Simulation summary

According to harmonic phonons in HSE06 (as a correction to r2SCAN's), Ge₃P₄ (space group P-43m) has a HSE06 mean phonon frequency ⟨ω⟩ of 247 cm^-1, a HSE06 zero-point energy of 45.9 meV atom⁻¹, a HSE06-calculated lowest vibrational frequency among modes that double the unit cell (negative for an unstable mode) of 58 cm^-1, a highest HSE06 phonon frequency of 402 cm^-1, a per-axis RMS thermal displacement of Ge atoms at 0 K from HSE06 of 0.0408 Å and a HSE06 mean force constant of Ge of 209 N/m.
According to harmonic phonons in HSE06 (as a correction to r2SCAN's, with PBEsol+U's Born charges), orthorhombic LaFeO3 (space group Pnma) has a HSE06 mean phonon frequency ⟨ω⟩ of 307 cm^-1, a HSE06 zero-point energy of 57.1 meV atom⁻¹, a HSE06-calculated lowest vibrational frequency among modes that double the unit cell (negative for an unstable mode) of 67 cm^-1, a highest HSE06 phonon frequency of 678 cm^-1 and a HSE06 mean force constant of Fe of 241.2 N/m.
At the harmonic phonons in HSE06 (as a correction to r2SCAN's) level, Li₂MoO₄ (space group R-3) shows a HSE06 mean phonon frequency ⟨ω⟩ of 408 cm^-1, a HSE06 zero-point energy of 75.8 meV atom⁻¹, a HSE06-calculated lowest vibrational frequency among modes that double the unit cell (negative for an unstable mode) of 40 cm^-1, a highest HSE06 phonon frequency of 958 cm^-1, a per-axis RMS thermal displacement of O atoms at 0 K from HSE06 of 0.0645 Å and a HSE06 mean force constant of O of 276 N/m.
At the harmonic phonons in HSE06 (as a correction to r2SCAN's, with PBEsol+U's Born charges) level, KNdMnWO₆ (space group P2₁) shows a HSE06 mean phonon frequency ⟨ω⟩ of 322 cm^-1, a HSE06 zero-point energy of 59.9 meV atom⁻¹, a HSE06-calculated lowest vibrational frequency among modes that double the unit cell (negative for an unstable mode) of 48 cm^-1, a highest HSE06 phonon frequency of 860 cm^-1, a per-axis RMS thermal displacement of O atoms at 0 K from HSE06 of 0.0573 Å and a HSE06 mean force constant of O of 206 N/m.
According to harmonic phonons in HSE06 (as a correction to r2SCAN's), spinel CdGa₂O₄ (space group Fd-3m) has a HSE06 mean phonon frequency ⟨ω⟩ of 350 cm^-1, a HSE06 zero-point energy of 65.1 meV atom⁻¹, a HSE06-calculated lowest vibrational frequency among modes that double the unit cell (negative for an unstable mode) of 70 cm^-1 and a highest phonon frequency calculated with HSE06 of 726 cm^-1.